Computed values

With r²SCAN, we obtain for Ca3Ni8Cd [R-3m, rhombohedral] (remark: the magnetic order is undecided) a maximum local magnetic moment of 0.53 μB, a Js of 0.16 T, a Fermi-level spin polarization magnitude of 55 % and an energetic preference for ferromagnetism over the lowest-lying alternative ordering of 2 meV per magnetic atom.

With PBE, we obtain for Y3Pb [Pm-3m, cubic] a maximum local magnetic moment of 0.30 μB, a Js of 0.14 T, a Fermi-level spin polarization magnitude of 8 % and an energetic preference for ferromagnetism over the lowest-lying alternative ordering of 4 meV per magnetic atom.

Calculations on TiCu2 [P6/mmm, hexagonal] with r²SCAN yield a maximum local magnetic moment of 1.23 μB, a Js of 0.48 T, a Fermi-level spin polarization magnitude of 53 % and an energetic preference for ferromagnetism over the lowest-lying alternative ordering of 56 meV per magnetic atom.

Calculations on Ba2FeCrO8 [P21/m, monoclinic] with r²SCAN yield a maximum local magnetic moment of 1.28 μB, a Js of 0.00 T and an energetic preference for ferromagnetism over the lowest-lying alternative ordering of -6 meV per magnetic atom.

Calculations on Ni3AgGe [P-3] with r2SCAN+rVV10 (remark: the magnetic order is undecided) yield a maximum local magnetic moment of 0.07 μB, a Js of 0.02 T, a Fermi-level spin polarization magnitude of 33 % and an energetic preference for ferromagnetism over the lowest-lying alternative ordering of 0.0 meV per magnetic atom.

With r2SCAN+rVV10, we obtain for HfZrSe [P4/nmm, tetragonal] (remark: the magnetic order is undecided) a maximum local magnetic moment of 0.21 μB, a Js of 0.00 T, a Fermi-level spin polarization magnitude of 0.0 % and an energetic preference for ferromagnetism over the lowest-lying alternative ordering of -0.6 meV per magnetic atom.

Calculations on Mn5Fe13Ga7Ge3 [Pmm2] with r²SCAN yield a maximum local magnetic moment of 3.35 μB, a Fermi-level spin polarization magnitude of 14 % and an energetic preference for ferromagnetism over the lowest-lying alternative ordering of 6 meV per magnetic atom.

Calculations on CaNi4Cd2 [P42/mnm, tetragonal] with r²SCAN (remark: the magnetic order is undecided) yield a maximum local magnetic moment of 0.32 μB, a Js of 0.00 T, a Fermi-level spin polarization magnitude of 0.0 % and an energetic preference for ferromagnetism over the lowest-lying alternative ordering of -2.9 meV per magnetic atom.

With r²SCAN, we obtain for GdTiAs [I4/mmm, tetragonal] a maximum local magnetic moment of 7.26 μB, a Js of 0.00 T, a Fermi-level spin polarization magnitude of 0.0 % and an energetic preference for ferromagnetism over the lowest-lying alternative ordering of -5 meV per magnetic atom.

Calculations on MgCoGe [P4/nmm, tetragonal] with r²SCAN (remark: the magnetic order is undecided) yield a maximum local magnetic moment of 0.42 μB, a Js of 0.00 T, a Fermi-level spin polarization magnitude of 0.0 % and an energetic preference for ferromagnetism over the lowest-lying alternative ordering of -1 meV per magnetic atom.

Calculations on GdPdP [P63/mmc, hexagonal] with r²SCAN yield a maximum local magnetic moment of 7.06 μB, a Js of 1.43 T, a Fermi-level spin polarization magnitude of 68 % and an energetic preference for ferromagnetism over the lowest-lying alternative ordering of 8 meV per magnetic atom.

Calculations on DyCoRu2B2 [Cmmm] with r²SCAN (remark: 4f moments left out; the magnetic order is undecided) yield a maximum local magnetic moment of 1.15 μB, a Js of 0.16 T, a Fermi-level spin polarization magnitude of 6 % and an energetic preference for ferromagnetism over the lowest-lying alternative ordering of 12 meV per magnetic atom.

Calculations on MgTi2Rh [P4/nmm, tetragonal] with r²SCAN yield a maximum local magnetic moment of 0.81 μB, a Js of 0.00 T, a Fermi-level spin polarization magnitude of 0.0 % and an energetic preference for ferromagnetism over the lowest-lying alternative ordering of -4 meV per magnetic atom.

Calculations on NiRuP [P-62m, hexagonal] with r²SCAN (remark: the magnetic order is undecided) yield a maximum local magnetic moment of 0.33 μB, a Js of 0.00 T, a Fermi-level spin polarization magnitude of 0.0 % and an energetic preference for ferromagnetism over the lowest-lying alternative ordering of -1.7 meV per magnetic atom.

Calculations on Pu2Ni2Sn [P4/mbm, tetragonal] with r²SCAN yield a maximum local magnetic moment of 4.63 μB, a Js of 0.00 T, a Fermi-level spin polarization magnitude of 0.0 % and an energetic preference for ferromagnetism over the lowest-lying alternative ordering of -29 meV per magnetic atom.

With r²SCAN, we obtain for Ni3OsIr2Pt2 [P4/nmm, tetragonal] (remark: the magnetic order is undecided) a maximum local magnetic moment of 0.97 μB, a Js of 0.36 T, a Fermi-level spin polarization magnitude of 41 % and an energetic preference for ferromagnetism over the lowest-lying alternative ordering of 0.0 meV per magnetic atom.

With r²SCAN, we obtain for monoclinic europium oxyhydroxide (remark: the magnetic order is undecided) a maximum local magnetic moment of 5.96 μB, a Js of 1.48 T and an energetic preference for ferromagnetism over the lowest-lying alternative ordering of 0.0 meV per magnetic atom.

With HSE06, we obtain for Eu2BeSiF2 [R3m, rhombohedral] a maximum local magnetic moment of 6.77 μB, a Js of 1.46 T and an energetic preference for ferromagnetism over the lowest-lying alternative ordering of 0.0 meV per magnetic atom.

Calculations on Mn2NiGe2 [P-6m2] with r²SCAN yield a maximum local magnetic moment of 3.63 μB, a Js of 0.00 T, a Fermi-level spin polarization magnitude of 0.0 % and an energetic preference for ferromagnetism over the lowest-lying alternative ordering of -41 meV per magnetic atom.

With r²SCAN, we obtain for RhF2 [P21/c] a maximum local magnetic moment of 0.71 μB, a Js of 0.00 T and an energetic preference for ferromagnetism over the lowest-lying alternative ordering of -9.1 meV per magnetic atom.

Calculations on Cu2Ge5Se12 [I-4, tetragonal] with r²SCAN yield a maximum local magnetic moment of 0.33 μB, a Js of 0.00 T, a Fermi-level spin polarization magnitude of 0.0 % and an energetic preference for ferromagnetism over the lowest-lying alternative ordering of -1 meV per magnetic atom.

Calculations on BaCo2Ge2 [I4/mmm] with r²SCAN yield a maximum local magnetic moment of 1.30 μB, a Js of 0.00 T, a Fermi-level spin polarization magnitude of 0.0 % and an energetic preference for ferromagnetism over the lowest-lying alternative ordering of -47.9 meV per magnetic atom.

With r²SCAN, we obtain for ordered CoGa0.5Al0.5 [Fm-3m, cubic] a maximum local magnetic moment of 0.69 μB, a Js of 0.00 T, a Fermi-level spin polarization magnitude of 0.0 % and an energetic preference for ferromagnetism over the lowest-lying alternative ordering of -31.9 meV per magnetic atom.

Calculations on EuOs2P2 [I4/mmm] with r²SCAN yield a maximum local magnetic moment of 6.79 μB, a Js of 0.90 T, a Fermi-level spin polarization magnitude of 35 % and an energetic preference for ferromagnetism over the lowest-lying alternative ordering of 10 meV per magnetic atom.